Relaxed structures from a DFT study of In on Al's site near the interface of amorphous Al2O3 on amorphous InGa3Zn2O8

They can include metastable forms and reference structures, such as a clean host or a free molecule. Learned potentials proposed many of the starting structures, and made any amorphous part.

A periodic cell (Al103Ga60In21O316Zn40), relaxed in HSE06:
540
Lattice="11 11 0 -11 11 0 0 0 25.3497" pbc="T T T"
In 6.681 8.265 0.032
O 8.129 9.657 0.101
Ga -2.676 3.863 0.193
O -3.152 9.344 0.227
Ga -2.63 15.038 0.225
O 0.261 9.88 0.282
O 0.364 20.922 0.273
In 2.468 3.794 0.372
In 2.513 14.894 0.411
O -5.414 7.18 0.683
Zn -3.51 11.275 0.687
Zn -7.38 11.659 0.671
Zn 3.57 11.68 0.656
O 5.317 7.009 0.807
Zn 7.824 11.54 0.834
Ga -1.433 9.069 0.931
Ga -1.302 20.154 0.925
Ga 3.321 7.193 1.004
Ga -5.599 16.068 0.985
Ga 5.531 16.228 0.951
Ga 3.472 18.327 0.982
O 3.676 16.455 1.141
O -2.097 5.387 1.184
In -0.082 6.151 1.238
O 1.444 7.681 1.199
O -5.263 14.117 1.197
O 5.791 14.197 1.199
O -2.048 16.574 1.153
In -0.003 17.21 1.242
O 1.54 18.721 1.182
O 3.54 5.315 1.259
O -2.079 2.745 1.584
O -2.072 13.948 1.609
O 0.341 1 1.735
Zn -0.123 2.866 1.673
O -7.671 10.106 1.75
O 3.271 10.129 1.74
O 0.298 11.998 1.725
O -8.039 13.25 1.678
O 2.959 13.3 1.674
Zn -0.126 13.881 1.66
Zn -9.506 9.669 1.901
Zn 1.439 9.651 1.873
O 6.36 11.378 2.137
O -2.029 10.515 2.154
O 9.043 10.552 2.235
O -4.727 11.332 2.213
O -1.164 7.763 2.325
O 0.721 15.478 2.336
O -1.125 18.851 2.34
O 0.623 4.465 2.392
Ga -4.958 13.074 2.639
Ga 6.03 13.091 2.61
O 7.085 8.08 2.66
O -5.018 5.514 2.788
Zn -2.735 6.384 2.775
O -7.063 7.808 2.766
O 3.813 7.793 2.775
O -5.04 16.439 2.789
Zn -2.699 17.515 2.76
O -3.766 7.986 3.099
Ga -0.71 11.36 3.137
Zn -2.352 3.666 3.239
Ga 5.532 7.237 3.182
Ga 10.362 11.389 3.189
Zn -2.431 14.79 3.26
Ga -5.394 7.281 3.358
Ga 3.821 9.853 3.449
In 7.285 10.011 3.444
Ga -7.128 9.87 3.471
In -3.708 9.989 3.484
Ga -8.165 13.008 3.462
Ga 2.812 13.003 3.454
O 0.372 9.809 3.585
O 0.435 20.84 3.608
O 0.911 6.712 3.93
O 7.275 13.431 3.942
O -6.344 13.533 3.876
O -3.708 13.457 3.935
O 4.645 13.526 3.853
Zn 4.763 15.568 3.902
O 0.946 17.731 3.869
Ga -0.325 8.063 3.957
Zn -6.258 15.573 3.957
Ga -0.264 19.099 3.972
Ga 1.231 4.806 4.095
O -8.112 11.347 4.149
O 2.849 11.342 4.136
Ga 1.256 15.814 4.064
O -0.977 1.804 4.344
O -2.324 5.209 4.304
Zn 2.745 7.141 4.343
O 5.422 9.771 4.34
O -0.978 12.789 4.304
O -2.393 16.346 4.302
Zn 2.798 18.13 4.296
O -5.569 9.727 4.412
O 1.781 2.965 4.571
O 1.758 13.955 4.572
O 3.085 5.231 4.723
O 3.092 16.207 4.655
O -8.032 8.902 5.029
O 2.979 8.912 5.043
O 8.577 10.643 4.976
O -2.396 10.661 4.97
O 5.251 7.229 5.074
Zn 1.592 10.313 5.119
O -5.858 7.194 5.177
Zn -9.36 10.336 5.157
Ga -2.689 12.517 5.201
Ga 8.294 12.499 5.219
O -0.994 8.015 5.636
Ga 5.468 13.444 5.561
Ga -5.534 13.451 5.589
O -5.114 15.252 5.648
O 5.893 15.25 5.618
O -0.984 19.022 5.625
O 0.514 4.678 5.846
O 0.501 15.699 5.796
Zn -0.323 2.906 5.916
Ga 4.673 8.842 5.923
Zn -0.31 13.903 5.855
Ga -6.386 8.825 5.988
O -4.361 12.153 6.112
O 6.633 12.158 6.126
In -3.201 4.956 6.207
In -3.228 16.005 6.228
Zn 4.794 5.926 6.392
Zn 4.797 16.833 6.438
O -2.267 2.84 6.518
In 2.44 3.867 6.529
O -2.255 13.86 6.489
In 2.421 14.866 6.51
Zn -0.263 6.333 6.59
Zn -0.262 17.335 6.585
In -1.893 9.566 6.72
In 9.108 9.565 6.721
O 0.585 10.284 6.71
O 4.031 13.444 6.73
O 0.583 21.293 6.713
O -6.971 13.429 6.754
O -6.467 10.423 6.997
O 4.556 10.43 6.955
O -3.913 9.168 7.248
O 7.085 9.166 7.225
Ga -4.699 10.813 7.374
Ga 6.313 10.816 7.393
O 0.964 2.47 7.469
O -1.823 5.703 7.467
O 1.327 7.054 7.475
O 0.944 13.487 7.451
O -1.816 16.718 7.472
O 1.321 18.064 7.468
O -4.697 17.03 7.636
O 3.648 5.098 7.73
O -4.7 5.984 7.676
O 4.242 8.025 7.728
O 3.589 16.084 7.736
O -6.78 8.031 7.797
Ga 0.86 8.744 7.794
Zn -9.506 11.596 7.794
Zn 1.476 11.616 7.758
Ga 0.855 19.75 7.797
O 8.848 11.246 8.115
O -2.134 11.257 8.102
Ga 4.425 12.919 8.437
O -0.884 8.831 8.476
Ga -6.562 12.911 8.463
In -2.961 13.216 8.478
In 8.039 13.213 8.511
O -0.89 19.826 8.474
Ga 3.865 9.766 8.61
Zn 2.873 6.699 8.707
Ga -7.136 9.771 8.679
O -4.877 12.157 8.698
O 6.112 12.173 8.703
Zn 2.855 17.685 8.708
In -4.828 7.813 8.791
In 6.176 7.824 8.777
O 3.138 11.716 8.848
O -8.961 9.511 8.927
O 2.063 9.476 8.925
O -7.847 11.719 8.897
Ga -5.578 15.836 8.911
O -3.893 14.995 9.017
Ga 5.464 15.82 8.981
O -3.868 3.983 9.114
Ga 0.378 2.74 9.239
Zn -2.215 5.13 9.248
Ga 0.364 13.743 9.226
Zn -2.228 16.123 9.241
O -1.341 3.216 9.549
O -1.358 14.216 9.544
O -5.523 9.69 9.644
O 5.472 9.707 9.597
O 4.474 14.294 9.645
O 0.258 0.871 9.716
O 0.266 11.872 9.698
O -6.517 14.299 9.652
Ga -1.406 10.957 9.812
Ga 9.588 10.955 9.822
O 1.608 3.958 9.864
Ga -1.501 7.914 9.934
O 1.593 14.955 9.865
Ga -1.507 18.909 9.93
O -6.138 6.285 9.982
O 4.855 6.301 9.954
O -3.217 7.309 9.977
O -3.226 18.316 9.975
Zn 1.948 11.033 10.348
O -0.932 6.239 10.377
Zn -9.068 11.04 10.38
O -0.951 17.232 10.383
O 2.112 6.904 10.647
Zn -4.704 11.24 10.571
Zn 6.278 11.249 10.563
O -2.785 12.022 10.577
O 8.211 12.027 10.583
O 2.092 17.904 10.64
Ga 3.086 3.347 10.841
Ga 3.075 14.349 10.835
O -1.209 9.483 10.996
O -1.213 20.477 10.995
In 0.729 5.402 11.212
In 0.714 16.398 11.212
O -8.013 9.79 11.352
O 2.987 9.798 11.354
O -8.552 12.747 11.519
O 2.445 12.743 11.506
In -1.837 2.611 11.694
In -1.845 13.602 11.694
Zn -3.161 17.313 11.748
Zn -3.154 6.317 11.756
Ga 4.44 6.364 11.76
Ga 4.447 17.358 11.783
Ga 2.204 8.278 11.907
Ga 2.201 19.269 11.907
O 3.578 4.661 12.049
O 3.575 15.654 12.05
O -0.013 3.554 12.076
O -5.671 12.018 12.079
O 5.327 12.02 12.077
O -0.023 14.547 12.078
O -2.815 15.451 12.146
O -2.802 4.458 12.153
O -4.916 6.914 12.424
O 6.077 6.916 12.41
Zn -7.309 11.14 12.545
Zn 3.685 11.149 12.542
O -0.693 1.07 12.821
Ga 1.085 1.538 12.808
O -0.698 12.06 12.818
Ga 1.079 12.534 12.795
Ga -1.135 9.11 12.856
Ga -1.14 20.1 12.853
O 3.504 7.462 12.984
O -2.493 7.853 12.969
O 0.635 8.327 12.999
O 3.5 18.458 12.99
O -2.497 18.844 12.968
O 0.632 19.322 12.998
O 0.668 5.652 13.31
O 0.664 16.646 13.309
Ga -4.799 12.853 13.424
Ga 6.206 12.855 13.419
Ga 6.746 8.242 13.547
O -9.015 11.061 13.524
O 1.981 11.062 13.52
Ga -4.249 8.245 13.553
O -2.956 13.102 13.623
O 8.047 13.105 13.623
O -4.993 14.661 13.705
O 6.009 14.662 13.698
Al -3.161 4.09 13.842
Al 0.154 4.067 13.843
Zn 4.135 4.141 13.786
O -4.424 10.037 13.799
O 6.581 10.035 13.793
Al -3.166 15.092 13.84
Al 0.152 15.06 13.846
Zn 4.134 15.131 13.784
O 1.379 2.802 14.049
O 1.376 13.793 14.042
Al 0.726 7.071 14.289
Al 0.722 18.064 14.288
O -1.269 10.026 14.447
O 9.726 10.027 14.435
O -1.454 4.026 14.602
Ga -1.541 11.944 14.581
Ga 9.463 11.947 14.581
O -1.46 15.026 14.602
O -3.483 5.609 14.802
Al -7.238 7.503 14.835
Al 3.766 7.503 14.822
O -3.486 16.611 14.803
O 4.226 5.712 15.029
O 4.224 16.708 15.026
O -5.206 7.615 15.103
O 5.793 7.617 15.101
O -7.594 9.307 15.099
O 3.41 9.306 15.093
O -5.464 12.361 15.133
O 5.542 12.359 15.127
Al -8.954 10.482 15.16
Al 2.046 10.477 15.151
O 2.119 6.819 15.28
O -0.645 7.289 15.339
Al -4.502 10.844 15.333
Al 6.506 10.843 15.327
O 2.114 17.813 15.28
O -0.649 18.291 15.335
O 3.33 3.442 15.523
O 3.331 14.434 15.517
Al -5.101 5.795 15.633
Al -5.102 16.799 15.638
Al -2.206 6.5 15.739
Al -2.209 17.503 15.742
Al 1.516 2.524 15.825
Al 1.513 13.515 15.818
O -0.424 1.914 15.879
O 0.859 4.304 15.891
Al 2.562 5.143 15.869
O -2.91 11.383 15.914
O 8.098 11.38 15.915
O -0.427 12.914 15.877
O 0.857 15.298 15.88
Al 2.56 16.134 15.861
Al -1.016 20.006 15.938
Al -1.01 9.001 15.952
O 0.723 9.656 16.037
O 2.337 11.959 16.05
O 0.709 20.669 16.041
O -2.695 8.224 16.096
O -8.661 11.967 16.052
O -2.696 19.227 16.099
Al -6.165 13.708 16.178
Al 4.838 13.704 16.17
Al -1.127 3.574 16.384
Al -1.135 14.573 16.383
O -5.222 9.803 16.532
O 5.781 9.806 16.525
O -5.134 15.137 16.495
O 5.868 15.133 16.489
Al -4.363 8.218 16.744
Al 6.635 8.222 16.749
Al -6.887 9.358 16.744
Al 4.117 9.358 16.734
O -1.942 5.191 16.936
O -1.946 16.192 16.938
O -2.827 2.881 16.962
O -6.898 7.644 17.006
O 4.115 7.649 17.019
O -2.83 13.885 16.966
O -4.245 6.379 17.177
O -4.247 17.385 17.183
Al -3.609 4.43 17.363
Al -3.613 15.434 17.37
Al -2.943 12.222 17.477
Al 8.062 12.219 17.479
O 2.663 5.315 17.613
O -8.044 10.206 17.639
O 2.968 10.202 17.642
O 2.652 16.305 17.606
O -6.598 12.958 17.672
O 4.405 12.951 17.661
O 1.642 2.583 17.772
Al 1.219 9.63 17.768
O 1.64 13.577 17.765
Al 1.204 20.639 17.774
Al -8.224 12.039 17.915
Al 2.779 12.034 17.91
O -0.717 9.129 18.095
Al 2.932 17.979 18.137
O -0.718 20.139 18.119
O -0.577 3.486 18.195
Al 2.953 6.984 18.159
O 1.493 7.967 18.236
O -0.574 14.488 18.193
O 1.483 18.97 18.222
Al 1.286 4.349 18.34
O -4.367 11.63 18.33
O 6.637 11.621 18.331
Al 1.269 15.347 18.331
Al 0.025 1.821 18.533
O -4.067 8.539 18.47
O 6.934 8.549 18.474
O -1.533 11.832 18.47
O 9.462 11.832 18.488
Al 0.029 12.816 18.521
O 0.22 5.744 18.597
O -10.003 11.234 18.578
O 0.996 11.222 18.574
O 0.212 16.75 18.587
Al -1.438 5.075 18.949
Al -3.653 6.84 18.933
Al -1.444 16.083 18.95
Al -3.659 17.849 18.942
Al -0.158 18.457 18.949
Al -0.151 7.45 18.953
O -3.392 4.797 19.081
O -1.907 6.879 19.079
O -3.397 15.801 19.089
O -1.912 17.886 19.077
Al -5.763 12.567 19.218
Al 5.236 12.562 19.207
Al -1.437 10.265 19.329
Al -4.526 10.072 19.385
Al 6.475 10.076 19.398
Al 9.549 10.266 19.354
O -6.188 9.37 19.627
O 4.828 9.362 19.679
O -7.504 11.944 19.668
O 3.498 11.943 19.657
O 3.562 6.808 19.785
O 3.551 17.808 19.761
O 1.986 4.257 20.067
O -4.948 6.448 20.084
O 6.064 6.46 20.112
O -4.939 13.928 20.14
O 6.06 13.925 20.116
O 1.956 15.262 20.065
O 0.579 1.916 20.245
O -2.932 10.095 20.204
O 8.058 10.079 20.24
O 0.572 12.906 20.235
Al -9.915 11.17 20.469
Al 1.081 11.159 20.468
Al -4.755 15.719 20.544
Al 6.232 15.708 20.515
Al -6.001 7.844 20.612
O 2.194 9.75 20.589
O -8.81 9.752 20.575
O -5.177 11.478 20.62
O 5.82 11.483 20.618
O -1.123 4.707 20.672
O 0.279 7.511 20.672
Al 5.007 7.846 20.677
Al -7.135 10.471 20.66
Al 3.866 10.485 20.673
O -1.128 15.723 20.672
O 0.287 18.513 20.665
Al 3.037 5.507 20.824
O -0.463 10.331 20.761
Al 3.03 16.503 20.802
O -0.461 21.352 20.773
Al 1.408 3.049 21.243
Al 1.382 14.045 21.24
O 4.464 4.617 21.402
O 4.451 15.602 21.365
Al 0.132 5.841 21.519
Al 1.818 8.157 21.536
Al -4.325 12.833 21.48
Al 6.657 12.84 21.475
Al 0.145 16.841 21.512
Al 1.822 19.161 21.516
O -4.657 8.615 21.567
O 6.339 8.599 21.657
O 1.883 6.254 21.918
O -7.317 8.218 21.86
O 3.668 8.202 21.904
Al -3.292 9.582 21.863
Al 7.701 9.577 21.912
O 1.897 17.258 21.913
O -3.726 4.881 22.018
O 8.339 13.347 21.968
O -2.652 13.357 21.992
Al -2.044 4.213 22.133
O -3.722 15.887 22.051
Al -2.027 15.242 22.155
O -9.885 11.415 22.266
O 1.09 11.412 22.26
O -8.214 13.468 22.254
O 2.755 13.47 22.253
O 0.506 3.987 22.392
O 0.477 14.976 22.391
O -6.99 10.935 22.462
O 3.99 10.977 22.454
Al -0.284 10.182 22.579
Al 4.204 14.406 22.648
Al -0.271 21.189 22.584
O -1.818 9.06 22.701
Al -6.766 14.403 22.666
O -1.79 20.064 22.707
O -1.125 6.047 22.755
O -3.798 11.097 22.829
O -5.287 13.451 22.845
O 5.7 13.484 22.827
O -1.082 17.052 22.763
O 7.183 11.111 22.855
O 0.887 8.83 23.036
Al -8.412 11.838 23.023
Al 2.555 11.841 23.035
O 0.926 19.843 23.027
Al -4.354 5.765 23.426
O -5.916 6.402 23.38
O 5.106 6.428 23.444
Al 8.514 12.337 23.443
Al -1.683 7.479 23.528
Al -6.705 7.917 23.456
Al 4.262 7.921 23.519
Al -5.526 10.801 23.488
Al 5.432 10.851 23.523
Al -2.478 12.345 23.464
Al -4.334 16.785 23.471
Al -1.628 18.485 23.549
O -1.683 3.804 23.931
O -0.972 11.468 23.866
O 10.05 11.503 23.868
O -3.349 7.106 24.021
O -1.688 14.825 23.96
Al 0.069 3.998 24.056
O -5.533 9.143 24.112
Al 0.082 14.985 24.069
O -3.248 18.038 24.063
O 5.297 9.233 24.183
O -6.879 14.493 24.429
O 4.091 14.525 24.405
O 2.887 7.912 24.639
O -8.019 8.019 24.628
O -8.818 11.612 24.683
O 2.126 11.56 24.684
O -4.334 4.589 24.812
Al 1.092 8.357 24.774
O 7.586 12.976 24.827
Al -5.208 13.563 24.756
Al 5.739 13.626 24.751
Al 1.167 19.393 24.765
O -5.812 11.837 24.884
O 5.119 11.932 24.874
O -3.415 12.871 24.867
O -4.332 15.572 24.859
O 0.947 5.154 25.025
O -0.693 7.689 24.987
Al -4.358 8.183 25.039
O 0.973 16.159 25.014
O -0.603 18.73 24.99
O 0.555 2.62 25.075
O 0.534 13.603 25.072
Al 0.474 0.772 25.213
Al 0.422 11.752 25.218
